Simulation summary

Formula  Symmetry  Case  Functional  Remark  Result
Cs<sub>2</sub>Rb<sub>2</sub>K<sub>4</sub>Pd<sub>3</sub>PtTe<sub>8</sub>  No. 1  -  HSE06  -  theoretical bandgap 1.21 eV
Cs<sub>3</sub>Ag<sub>3</sub>P<sub>2</sub>  No. 166  -  PBEsol+D3(BJ)  -  hole conductivity effective mass (directional harmonic mean) 1.000 m0
Pt<sub>3</sub>Si  No. 140  -  r²SCAN+SOC  -  DOS near E<sub>F</sub> (about ±0.4 eV) 0.334 states/eV per atom
Fe12Co3Ni  Pm-3m  -  HSE06  doubtful: it includes the strain energy of another functional's geometry  ΔE<sub>mix</sub> vs. Fm-3m Fe<sub>3</sub>Co and Fm-3m Fe<sub>3</sub>Ni -8.000 meV/atom
Sr<sub>2</sub>OsH<sub>6</sub> (110)  No. 225  10.7 Å thick  BLYP  -  IP 3.42 eV
CaVO<sub>2</sub>  No. 12  Ti<sub>V</sub>, 1 in every 8 substituted  PBEsol  -  lattice parameter along the a axis 5.420 Å; lattice parameter b 3.204 Å; length of lattice vector c 5.407 Å; mean distance between the dopant and its 6 nearest neighbours 2.145 Å; ΔV<sub>atom</sub>/V<sub>atom</sub> 0.130 %
ordered InAs<sub>0.25</sub>Sb<sub>0.75</sub>  No. 121  In<sub>As</sub><sup>×</sup>, 32-atom cell, μ<sub>i</sub> = μ<sub>i</sub>(pure element)  r2SCAN  doubtful: the k-mesh, or the interpolation on it, may be too coarse  formation enthalpy 1.41 eV
BiSbSe<sub>2</sub>Te  No. 160  -  PBEsol+D3  -  m<sub>e</sub>* 0.13 m0
MgLaRhGe<sub>2</sub>  No. 119  Sr<sub>La</sub>, 1 in every 5 substituted  HSE06  -  substitutional energy 1.43 eV
YNi<sub>4</sub>Sn<sub>6</sub> (100)  No. 121  10.1 Å thick  r²SCAN+SOC  doubtful: it includes the strain energy of another functional's geometry  surface formation energy 0.86 J/m2
HfTaGaC  No. 164  In<sub>Ga</sub>, 1 in every 8 substituted  PBEsol  -  DOS near E<sub>F</sub> (about ±0.4 eV) 0.312 states/eV per atom
TiVO<sub>4</sub> (010)  No. 26  8.7 Å thick  r2SCAN  -  IP 5.58 eV